DFT results

tetragonal Ba3HfO5 (#123) by r2SCAN+rVV10 -> E_form -3.33 eV per atom
tetragonal NbZnAl2 (#123) by r2SCAN -> atomic volume 15.3 Å³ per atom
trigonal NaTi2O2N (#164) by r2SCAN -> net spin moment 0.00 Bohr magnetons per atom
hexagonal RbNaSeO3 (#186) by r2SCAN+rVV10 -> net spin moment 0.00 Bohr magnetons per atom